| Formula | Space group | System | Theory | Remark | Result |
|---|---|---|---|---|---|
| Rh4Zn3Sb(100) | I4/mmm | 10.8 Å thick | r2SCAN | - | mean distance to the nearest neighbour 2.574 Å; distance between the film's outermost nuclei 9.002 Å; shortest distance between two atoms 2.535 Å |
| Pd3Ag | P63/mmc | (0001) surface, 4.6 Å film | r2SCAN | - | mean distance to the nearest neighbour 2.744 Å; distance between the film's outermost nuclei 2.552 Å; shortest distance between two atoms 2.729 Å |
| LuAlSi | Cmcm | (100) surface, 7.9 Å film | r2SCAN | - | mean distance to the nearest neighbour 2.666 Å; distance between the film's outermost nuclei 5.956 Å; shortest distance between two atoms 2.589 Å |
| ordered Hf0.5Zr0.5STe | C2/m | ultrathin sheet, thickness 1 layer | r2SCAN+D3(BJ) | - | mean distance to the nearest neighbour 2.657 Å; height between the outermost atoms 3.753 Å; lattice constant a 3.805 Å; lattice constant b 6.577 Å |
| LuAgTe2 | P-3m1 | (10-10) surface, 11.1 Å film | HSE06 | - | mean distance to the nearest neighbour 2.984 Å; distance between the film's outermost nuclei 9.966 Å; shortest distance between two atoms 2.943 Å |
| Zr3GaN(110) | Cmcm | 9.7 Å thick | r2SCAN | - | mean distance to the nearest neighbour 2.315 Å; distance between the film's outermost nuclei 8.508 Å; shortest distance between two atoms 2.071 Å |
| Sc4IrCoNi2 | R-3m | (11-20) surface, 4.4 Å film | r2SCAN | - | mean distance to the nearest neighbour 2.495 Å; distance between the film's outermost nuclei 2.386 Å; shortest distance between two atoms 2.454 Å |
| SrCa4Ag2 | P21/m | (100) surface, 7.7 Å film | r2SCAN | - | mean distance to the nearest neighbour 3.125 Å; distance between the film's outermost nuclei 5.909 Å; shortest distance between two atoms 3.085 Å |
| Y5SnSe4(100) | I4/m | 18.3 Å thick | r2SCAN | - | mean distance to the nearest neighbour 2.852 Å; distance between the film's outermost nuclei 17.72 Å; shortest distance between two atoms 2.719 Å |
| Mg5Pt6In(001) | Immm | 12.5 Å thick | r2SCAN | - | mean distance to the nearest neighbour 2.707 Å; distance between the film's outermost nuclei 11.00 Å; shortest distance between two atoms 2.619 Å |
| NbW5Mo4(110) | P4/mmm | 4.5 Å thick | r2SCAN | - | mean distance to the nearest neighbour 2.563 Å; distance between the film's outermost nuclei 2.352 Å; shortest distance between two atoms 2.534 Å |
| lacunar spinel V4GeSe8(001) | - | 5.0 Å thick | PBEsol | - | mean distance to the nearest neighbour 2.418 Å; distance between the film's outermost nuclei 3.022 Å; shortest distance between two atoms 2.384 Å |
| Au6Ag5In | - | slab cut parallel to the (001) plane, ~12 Å thick ({110} of the parent tetragonal lattice), outermost Au replaced by Pd | PBEsol | - | mean distance to the nearest neighbour 2.782 Å; height between the outermost atoms 10.26 Å; distance from a replaced site to the nearest atom of the rest of the film 2.662 Å |
| ordered Cd0.25Zn0.75Te(11-20) | R3m | 8.7 Å thick | HSE06 | - | mean distance to the nearest neighbour 2.638 Å; distance between the film's outermost nuclei 7.517 Å; shortest distance between two atoms 2.600 Å |
| TiAgAl2(100) | I-4m2 | 9.7 Å thick | r2SCAN | - | mean distance to the nearest neighbour 2.741 Å; distance between the film's outermost nuclei 7.831 Å; shortest distance between two atoms 2.715 Å |
| PbSn4Se5(100) | C2/m | 12.2 Å thick | r2SCAN | doubtful: the cells may differ in a second way, such as a distortion that only some of them made, so their differences needn't come from the stated change | mean distance to the nearest neighbour 2.772 Å; distance between the film's outermost nuclei 11.89 Å; shortest distance between two atoms 2.729 Å |
| ordered In0.2Ga0.4Al0.4P(010) | Cm | 7.8 Å thick | HSE06 | - | mean distance to the nearest neighbour 2.354 Å; distance between the film's outermost nuclei 6.530 Å; shortest distance between two atoms 2.318 Å |
| ZrMoSe4 | Cm | ultrathin sheet, thickness 1 layer | r2SCAN+D3(BJ) | - | mean distance to the nearest neighbour 2.587 Å; height between the outermost atoms 3.398 Å; lattice constant a 3.495 Å; lattice constant b 12.12 Å |
| MoFeRhNi(100) | I-4m2 | 5.5 Å thick | PBEsol | - | mean distance to the nearest neighbour 2.527 Å; distance between the film's outermost nuclei 3.624 Å; shortest distance between two atoms 2.504 Å |
| Ba2Pd6GaAs(10-10) | R-3m | 7.6 Å thick | r2SCAN | - | mean distance to the nearest neighbour 2.583 Å; distance between the film's outermost nuclei 6.659 Å; shortest distance between two atoms 2.310 Å |
| CaMn2NP(100) | Cmcm | 3.6 Å thick | r2SCAN | - | mean distance to the nearest neighbour 2.041 Å; distance between the film's outermost nuclei 2.220 Å; shortest distance between two atoms 1.851 Å |
| Ti3Al7 | C2/m | (110) surface, 15.0 Å film | r2SCAN | - | mean distance to the nearest neighbour 2.701 Å; distance between the film's outermost nuclei 14.14 Å; shortest distance between two atoms 2.597 Å |
| Y3Pt2Ni | - | slab cut parallel to the (110) plane, ~12 Å slab cut parallel to {110} of the cubic parent structure, with Au occupying the outermost Pt sites | PBEsol | - | mean distance to the nearest neighbour 2.842 Å; height between the outermost atoms 9.922 Å; distance from a replaced site to the nearest atom of the rest of the film 2.943 Å |
| Ba2ZnNAs(010) | P21/m | 4.1 Å thick | HSE06 | - | mean distance to the nearest neighbour 2.182 Å; distance between the film's outermost nuclei 3.144 Å; shortest distance between two atoms 1.831 Å |
| nickel phosphorus triselenide (NiPSe3) | C2/m | ultrathin sheet, 2-layer-thick film | r2SCAN+rVV10 | not the ground state | mean distance to the nearest neighbour 2.272 Å; height between the outermost atoms 9.817 Å; mean spacing of the layers 6.622 Å |
| Au3Sb2(11-20) | R-3m | 5.9 Å thick | r2SCAN | - | mean distance to the nearest neighbour 2.724 Å; distance between the film's outermost nuclei 3.906 Å; shortest distance between two atoms 2.692 Å |
| MnCuGa(10-10) | P-62m | 14.1 Å thick | r2SCAN | - | mean distance to the nearest neighbour 2.534 Å; distance between the film's outermost nuclei 12.47 Å; shortest distance between two atoms 2.468 Å |
| Ag2In3(110) | C2/m | 9.0 Å thick | r2SCAN | - | mean distance to the nearest neighbour 2.844 Å; distance between the film's outermost nuclei 7.372 Å; shortest distance between two atoms 2.789 Å |
| V3Mn2Co(110) | P4/mmm | 4.0 Å thick | PBEsol | - | mean distance to the nearest neighbour 2.280 Å; distance between the film's outermost nuclei 1.963 Å; shortest distance between two atoms 2.267 Å |
| MgTi2Pt2(100) | P4/mbm | 7.5 Å thick | r2SCAN | - | mean distance to the nearest neighbour 2.608 Å; distance between the film's outermost nuclei 5.781 Å; shortest distance between two atoms 2.564 Å |
| Ag5Cu4(10-10) | P31m | 12.4 Å thick | r2SCAN | - | mean distance to the nearest neighbour 2.566 Å; distance between the film's outermost nuclei 11.23 Å; shortest distance between two atoms 2.402 Å |
| Sr2PtIn6(10-10) | P-3m1 | 5.7 Å thick | r2SCAN | - | mean distance to the nearest neighbour 2.912 Å; distance between the film's outermost nuclei 3.550 Å; shortest distance between two atoms 2.723 Å |